Computed values

[HSE06 on r2SCAN geometries] amorphous InGaZnO4 with a low mass density of 5.53 g cm⁻³, O atom (bonded to 1 In and 2 Ga at 1.92 to 2.12 Å), quenched structure 6, no defects (remark: such values missed their lab check; a learned potential made the glass): quadrupole coupling C_Q of ¹⁷O = 6.66 MHz